Calculated properties

r²SCAN+rVV10 gives a C atom (in CH3; bonded to 3 H, and to O of the surface) of reacted GaMe3 (split into C2H6Ga (on O) and CH3O (with O from the slab, with no bond to the surface)) on clean Cu₂O(111) (coverage 0.81 × 10¹⁴ cm⁻²) (remark: another termination may be more stable; the surface is metastable, as it has a lower form; includes a rearrangement of the slab; other products may be lower) an interatomic distance between bonded C and H atoms of 1.09 Å, a r(C_ads–O_surf) of 1.43 Å and a vertical distance above the highest heavy atom of the adsorbate-free surface of 2.1 Å.
r²SCAN ΔSCF on r²SCAN+rVV10 geometries gives an O atom (in C11H10Co2O5; bonded to C, and to Hf of the surface; one of 2 alike) of the adsorbed product of the step CCTBA → CO* + C11H10Co2O5* (CCTBA dissociates at its Co-C bond) on pristine (-111) facet of m-HfO₂ (coverage 0.76 × 10¹⁴ cm⁻²) (remark: its lab check passed, but had no case like this; the product may have lower forms; less sure, as electrons probably drifted into a level that the hole pulls down) an O 1s core ionization energy (relative to the vacuum level of the surface with no adsorbate, calibrated using one experimental peak) of 538.99 eV, an O 1s CLS relative to the substrate component of 3.51 eV and an O 1s final-state shift vs. the substrate line of 0.53 eV.
DD-PBE0 on HSE06 geometries gives Os(Al) in wurtzite AlN (charge -2, spin 3/2, about C3v symmetry, nucleus: Al with 4 N at 1.83 to 1.92 Å, 3.09 Å from the atom with the most spin, mean of 6 alike) a ²⁷Al quadrupolar coupling constant of -6.73 MHz and a ∫(ρ↑ − ρ↓) dV over the atom's Voronoi cell of 0.033 electrons.
B2GP-PLYP-D3(BJ)//ωB97X-D3(BJ) gives the gas-phase dissociative ionization e⁻ + SbCl3(NMe3) → SbCl2(NMe3) + Cl⁺ + 2 e⁻ (remark: not checked against measurements) a thermodynamic threshold energy at 0 K of 16.36 eV.
DFT (r2SCAN) predicts that the Σ9 (221)[1-10] symmetric tilt grain boundary in fcc Ag (pulled along its normal at 0 K with the lateral lattice held, 80-site bicrystal 5.8 Å across at its narrowest with boundaries 14 Å apart, 450 eV cutoff) (remark: a rearranged structure's, as it gave way in part first, so it may depend much on the loading steps) has a mean lateral stress at the highest normal stress, tension positive of 8.9 GPa and an in-plane shear stress on the boundary at peak normal stress of 0.0 GPa.
HISS gives the V(As)–Hᵢ pair in ZB AsGa (μ_tot(q = +1) = 1 μB, μ_tot(q = 0) = 0 μB) (remark: one charge is never the lowest (negative U); one vibration describes it poorly; from an extrapolated curve; such barriers missed their lab check, and real ones can be far lower) a Marcus barrier for hole capture in charge state 0 of 0.01 eV.
DFT (r2SCAN) gives interstitial C (Cᵢ) diffusion in zircon-type HfO₄Si (path: the lowest for long-range travel along one line, charge +4) (remark: not checked against measurements) an E_m of 2.13 eV.
DFT (PBEsol) gives Ti substituting for Ni at the coincidence interface of NiAl(110) with Ta-terminated WC-type TaN(0001) (A = 1.51 nm² per solute, coincidence lattice of 13:20 surface meshes, azimuthal rotation 16.1°, TaN strained by 1.5% and -0.6%) (remark: the same calculation in r2SCAN missed its lab check; an idealized interface, with no sites tried inside the TaN; the conductor would break within itself first) a change in ideal work of separation per segregant atom, Rice-Wang thermodynamic model, segregant on the NiAl fracture surface (negative if embrittling) of 0.24 eV.
HSE06//r²SCAN+rVV10 predicts that F-modified monoclinic ZrO₂(001) carrying 7.5 bridging F per nm², after each of 3.7 O per nm² was replaced by 2 F (in-plane supercell area: 1.07 nm2) has an E_VBM − E_vac for the upper half of the slab of -10.54 eV and a CBM of the slab's upper half vs. vacuum of -4.84 eV.
PBEsol on r²SCAN geometries gives Y migration by the vacancy mechanism in ScAl in Pm-3m (on Sc's site, paired with a vacancy of Sc) (remark: not checked against measurements; the whole cell distorts, so it may depend on the cell's size; an upper bound; activation energies built on it missed their lab check) an E_m (3D) of 1.70 eV and an energy of the highest solute–vacancy exchange transition state above the lowest-energy solute–vacancy pair of 1.47 eV.
PBEsol ΔSCF on HSE06 geometries gives a Ge atom (bonded to 3 Si at 2.42 to 2.49 Å; 2.0 Å from the defect's centre; 0.8 Å into the Si0.5Ge0.5 from the interface) at a Si vacancy (charge -1; spin moment 1 μB; 2.1 Å into the Si0.5Ge0.5 from the interface) in a stack of epi-Si₀.₅Ge₀.₅ on (001) Si with no strain relaxation (remark: atoms' shifts narrowly missed their lab check; one small model of the interface; the mean of any spin-split line) a Ge 2p chemical shift relative to the same atom in the absence of the defect of -0.80 eV.
optB88-vdW//rev-vdW-DF2 gives the reaction SiH3CH3* → SiH2CH3* + H* on Si-terminated TaSi2(10-12) precovered with 7.9 Br per nm² (1.53 nm² cell) (remark: the same calculation in rev-vdW-DF2 missed its lab check on clean surfaces' barriers; the layer has a lower arrangement that the search missed; the surface itself rearranges; the layer rearranges into a higher form than its reference, and a lower one may exist; may include a further rebuilding of the surface; only an estimate, as no saddle converged) an E_TS relative to the gas-phase reactant of 0.95 eV and an E_TS(covered) − E_TS(clean), both relative to the gas phase of 1.54 eV.
ωB97M-V/SMD//B3LYP-D4 with no outer waters and a literature proton hydration energy predicts that aqueous H⁺ dissociation ([Cd(C₃H₂O₄)(H₂O)₆] = [Cd(C₃H₂O₄)(OH)(H₂O)₃]⁻ + 2 H₂O + H⁺) (ligand, in any protonation state: malonate) (remark: this method missed its lab check; the method's mean absolute error on like measurements is 4.1 log units) has a pKa value at 25 °C of 9.1 and a standard molar Gibbs energy of reaction at 25 °C of 51.7 kJ mol⁻¹.
binary-encounter-Bethe (BEB) theory on G0W0 levels//ωB97X-D3(BJ) predicts that gaseous Cr(CO)4(N2) (name: tetracarbonyl(dinitrogen)chromium) (remark: not checked against measurements) has a 50 eV total electron ionisation (EI) cross-section of 17.0 Å², a 70 eV total electron ionisation (EI) cross-section of 19.0 Å², a 100 eV total electron ionisation (EI) cross-section of 19.5 Å², a 200 eV total electron ionisation (EI) cross-section of 16.8 Å², a 500 eV total electron ionisation (EI) cross-section of 10.6 Å² and a 1000 eV total electron ionisation (EI) cross-section of 6.61 Å².
PBE0-D3(BJ)//ωB97X-D3(BJ) predicts that the process e⁻ + Cr(C₂H₄)(CO)₅ → Cr(CO)₅⁻ + C₂H₄ (DEA, gas phase) (remark: not checked against measurements) has a thermodynamic threshold energy at 0 K of -1.04 eV.
ωB97M-V/SMD//B3LYP-D4 predicts that the first transition state for breaking the Si-N bond between Si(NH₂)(OH)₂ and NH₂ (SiN cluster model) by HF together with HCl in aqueous solution (3 further explicit waters, etchant at 1 mol/L, its parts already together, associative path; at this point: Si-F forms and H transfer) has a Wiberg bond order (WBO) of the silicon–nitrogen bond to the leaving group of 0.52, an intrinsic atomic orbital (IAO) charge on the Si center of 1.86 e, a leaving N atom charge (IAO) of -0.79 e and a Wiberg bond index (WBI) for the incipient Si–F bond of 0.19.
G0W0@ωB97X-D3(BJ)//ωB97X-D3(BJ) gives gaseous SiH3(iPr-amd) (name: (N,N'-diisopropylacetamidinato)silane) (remark: not checked against measurements) a BE of occupied level 21 (levels counted from the highest, degeneracies grouped) of 20.2 eV, a BE of occupied level 22 (levels counted from the highest, degeneracies grouped) of 22.3 eV, a BE of occupied level 23 (levels counted from the highest, degeneracies grouped) of 23.7 eV, a BE of occupied level 24 (levels counted from the highest, degeneracies grouped) of 25.0 eV, a BE of occupied level 25 (levels counted from the highest, degeneracies grouped) of 27.0 eV and a BE of occupied level 26 (levels counted from the highest, degeneracies grouped) of 29.1 eV.
r²SCAN molecular dynamics predicts that one impact of a neutral 75 eV Ar atom on bare W(110) (incident along the normal, aimed at a point 0.1 Å from the highest W atom, on a line that passes 0.10 Å from W at the top and 1.48 Å from W 2.1 Å below the top, slab at 0 K) (remark: one trajectory, not a mean) has a kinetic energy retained by the reflected argon of 34.79 eV, a fraction of incident energy retained by the reflected Ar of 46.4 %, an outgoing angle of the reflected argon atom with respect to the surface normal of 13 deg and an angle between the incident and final velocities of the scattered Ar of 167 deg.
HSE06-D3(BJ)//r²SCAN+rVV10 gives the reaction O-H* + Ti(NEtMe)4 → O-Ti(NEtMe)3* + HNEtMe (first ligand exchange) on anatase TiO₂(001) with a terminal hydroxyl coverage of 4.7 OH/nm² (1.28 nm² simulation cell) (remark: not checked against measurements) an E(separated products) − E(separated reactants) of -1.87 eV, an energy of the separated products relative to the separated reactants, at the best site found of -1.94 eV, a ΔE_rxn from the separated reactants to the adsorbed products, prior to desorption of -1.86 eV and an energy of desorption of the gaseous product of -0.01 eV.
r²SCAN+rVV10 gives the reaction Si-O + H2 → Si-H + H-O of one molecule with one Si-O bond in La₂Si₂O₇ with an amorphous structure (for cleavage of one typical Si–O bond of length 1.61 Å, Si center bound to 4 O, departing O bound to 1 Si and 2 La, angles at O of 95° and 139° to the bond) (remark: a learned potential made the glass) a calculated electronic gap of the cell at k = 0 before the gas molecule enters of 4.90 eV and a calculated Γ-point electronic gap of the cell in the initial state (molecule in place, not yet reacted) of 4.85 eV.
RPBE on rescaled r²SCAN geometries predicts that a freestanding 0.77-nm-thick (0001)-oriented thin film of Al₃Ir in P6₃/mmc, no. 194 (atomic layers: 6, termination: Al on both faces, as-cut spacing to next Al/Ir layer: 1.32 Å) (remark: this method missed its lab check on elements' work functions) has a WF of 3.63 eV.
r²SCAN ΔSCF on r²SCAN+rVV10 geometries gives a surface O atom (bonded to Ga and In, and to Sn of the adsorbate; 0.3 Å below the adsorbate-free surface's top heavy atom) beside the adsorbed product of the step O-Sn(NMe2)3* + H2O → O-Sn(NMe2)2(OH)* + HNMe2 (earlier: Sn(NMe2)4 binds at O-H and loses NMe2 as HNMe2) on amorphous InGaZnO₄ with a surface OH density of 6.9 nm⁻² (coverage 0.86 × 10¹⁴ cm⁻²) (remark: its lab check passed, but had no case like this; one small patch, and a learned potential made the glass; the surface is metastable, as it has a lower form; the product may have lower forms) an O 1s core ionization energy (relative to the vacuum level of the surface with no adsorbate, calibrated using one experimental peak) of 534.91 eV, an O 1s CLS relative to the substrate component of 0.36 eV, an initial-state contribution to the O 1s core-level shift relative to the substrate peak of 0.13 eV and an O 1s final-state shift vs. the substrate line of 0.23 eV.
HSE06 on r²SCAN geometries gives an In atom (neighbours O at 2.05, 2.08, 2.09 and 2.09 Å; nearest metal Zn at 3.15 Å; 4.49 Å from the defect) at an O vacancy with one H 3.6 Å away (charge 0; as H on metal; the missing O was bonded to 1 In, 1 Ga and 1 Zn; the metals nearest to the vacant site are In at 1.9 Å, In at 2.0 Å, In at 2.1 Å, In at 3.3 Å and In at 3.8 Å) in amorphous In-Ga-Zn-O (In:Ga:Zn = 2:1:2) (remark: not checked against measurements; a learned potential made the glass; this method's Ga and In couplings were 30 to 70% too small in two measured radicals; the isotropic part lacks core polarization; this form is never the stable one in HSE06) a ¹¹⁵In hyperfine tensor average (A_xx + A_yy + A_zz)/3 of 112 MHz, a ¹¹⁵In HFCC (smallest-magnitude principal component) of 108 MHz, a principal value of A(¹¹⁵In) with the second-largest magnitude of 109 MHz and a largest-magnitude principal value of the ¹¹⁵In hyperfine tensor of 118 MHz.
rev-vdW-DF2 gives the dissociation of adsorbed CHCCHCC into adsorbed CHCC and CHC on mixed Al/Ir-terminated IrAl(110) precovered with 15.6 aluminum atoms per nm² (periodic surface cell of 1.02 square nanometres) (remark: this method missed its lab check on clean surfaces' barriers; the surface itself rearranges; the barrier may be too high, as the path starts above the reactants' lowest state) an E_TS − E_IS, with the adsorbed reactant as initial state of 1.67 eV.